Computed values

wurtzite GaN [P6_3mc], (11-20) surface plane, 8.0 Å thick / DFT-PBEsol / E_surf 1.9 J/m²